According to r2SCAN-D4//ωB97X-D3(BJ), the exchange reaction MoOCl<sub>4</sub>(g) + AlH<sub>3</sub>(g) → MoH(O)Cl<sub>3</sub>(g) + AlH<sub>2</sub>Cl(g) (remark: not checked against measurements) has a H(products) − H(reactants) at 298 K of -98.9 kJ mol⁻¹.
According to DFT-r2SCAN, Rh (rhodium metal) [#225] ((111)[-1-12] shear loading, all other σ<sub>ij</sub> = 0) has a normal strain ε<sub>n</sub> across the shear plane at γ = 21% of 3.9 % and a normal strain ε<sub>n</sub> across the shear plane at γ = 24.5% of 5.2 %.
At the ωB97M-V/SMD//B3LYP-D4 level, the second intermediate in the aqueous cleavage of the Si-N bond of SiH(NH2)2-NHSiH3 (a cluster model of hydrogen-rich nitride or polysilazane) by OH⁻ (3 further explicit waters, etchant at 1 mol/L, associative path; at this point: adduct) shows a Wiberg bond index of the Si–N bond to the leaving group of 0.31, a charge of the central Si in Knizia's intrinsic atomic orbital scheme of 1.52 e, an IAO atomic charge on the departing N atom of -0.97 e and a Si-O Wiberg bond order (new bond) of 0.62.
According to RPBE//rev-vdW-DF2, an adlayer of atomic Zn on W(110) (1.14 nm² cell) (remark: not checked against measurements; lies above a mixture of thinner and denser layers in rev-vdW-DF2) has a ΔE<sub>ads</sub> per adsorbate (mean, 2.6 nm^-2, negative = exothermic) of -1.21 eV, a ΔE<sub>ads</sub> per adsorbate (mean, 5.3 nm^-2, negative = exothermic) of -1.30 eV, a ΔE<sub>ads</sub> per adsorbate (mean, 7.9 nm^-2, negative = exothermic) of -1.35 eV, a ΔE<sub>ads</sub> per adsorbate (mean, 10.5 nm^-2, negative = exothermic) of -1.41 eV and a ΔE<sub>ads</sub> per adsorbate (mean, 16.7 nm^-2, negative = exothermic) of -1.23 eV.